First-principles data

Crystal	Space group	Case	Theory	Result	experiment
trigonal MoAlGe	P3₂12	-	DFT-PBEsol	computed bandgap 0.00 eV	-
tetragonal Ta₃In	P4/mmm	-1.2% (100) biaxial strain	HISS+SOC	lowest zone-center optical phonon frequency (negative if imaginary) 116.5 cm-1	-
orthorhombic BaMg₂Sb₂	Fddd	-	DFT-r2SCAN	bulk modulus 38 GPa	-
rhombohedral BaIrNiCu	R3m	-	DFT-PBEsol	lowest zone-center optical phonon frequency (negative if imaginary) 49.51 cm-1	-
tetragonal Ga₄PAs₂Sb	I-4	-2% [110] uniaxial strain	LC-ωPBE	computed min. direct gap 5.531 eV; strain energy 4.177 meV/atom; axial stress under uniaxial loading (tensile positive) -3.025 GPa	-
Ga6PSb5	P3m1	-	DFT (LDA)	heat of formation -0.14 eV/atom	-
tetragonal ScMn₂Si₂	I4/mmm	using the ErMn₂Si₂ cell parameters	MACE-MPA-0 (machine-learned potential)	lowest zone-center optical phonon frequency (negative if imaginary) 154.4 cm-1	-
trigonal Zn₆SSeTe₄	P3m1	-	DFT-PBEsol	computed bandgap 0.51 eV	-
trigonal TiNb₂MoN₄	P3m1	-	PET-OMat-S (machine-learned potential)	bulk modulus 301 GPa	-
cubic PdSe₂ (palladium diselenide)	Pa-3	+1.5% (001) biaxial strain	DFT-PBEsol	volumetric mass density 7.466 g/cc; ⟨dNN⟩ 2.481 angstrom; longest Se–X distance (X = first-shell neighbor) 2.604 angstrom	unstrained PdSe2 (distorted pyrite-type orthorhombic, Pbca): density = 6.77 g/cm³
Ni3In	P63/mmc	+1.5% biaxial strain in the (11-20) plane	N12	mean atomic volume 12.7 Å³ per atom	-
Co5Al3	Im-3m	-	WC	density of states within about 0.4 eV of the Fermi energy 0.901 states/eV per atom; spin polarization near EF -33.17 %; maximum site-projected spin moment 1.671 μB	-